Computed values

According to RPBE, a Si3≡Si• dangling bond near the HfO2/Si(001) interface (0.7 Å into the Si from interface 2, the lower (001) face of Si against HfO2, total charge 0, reaction: Si-H + HF → Si-F + H2) (remark: one path at one site in one model; not checked against measurements) has an E(initial) w.r.t. isolated passivated site (q = 0) + gas-phase HF of -0.09 eV, a transition state (TS) energy with the non-interacting neutral passivated defect and HF gas molecule as the reference of 1.38 eV, a final-state energy relative to the isolated neutral passivated site and gas-phase HF of -0.72 eV and a ΔE of reaction, isolated reactants to isolated products of -1.07 eV.